RPBE predicts that the (110) surface plane of indium gallium arsenide (InGa7As8) (F-43m) has an adsorption energy of C by RPBE of 4.15 eV.
G₀W₀@r²SCAN predicts that ZnCN2 (I-42d) (start: r²SCAN) has a least direct gap by G0W0 from r2SCAN of 6.06 eV and an excess of the least direct gap over the band gap by G0W0 from r2SCAN of 0.43 eV.
DFT (r2SCAN) gives the Ti-Ir-Cu compound TiIrCu (P6_3/mmc) a density of 12.32 g/cm³, an energy above competing phases of 152 meV/atom, a cohesive energy of 5.72 eV/atom and a states at Fermi level of 0.48 per eV per atom.
DFT (r2SCAN) gives the (011) surface plane of rooseveltite (BiAsO4) a surface energy of 0.4 J/m².